Crystal & Symmetry & System & Theory & Copper vacancy energy E_vac with the random-phase approximation (RPA) correction [eV] \\
\hline
Cu2HgSiSe3S & Cm & neutral copper vacancy (V_Cu) & r2SCAN with the RPA's correction & 0.62 \\